Ni substituting for Ru at the Σ3 (111)[1-10] symmetric tilt grain boundary in CsCl-type RuAl, 1.62 solute atoms per nm² by r2SCAN (remark: not checked against measurements; the solute's site lies off the boundary plane) => segregation energy from the same sort of site in bulk RuAl (negative if bound) at the most stable site 0.18 eV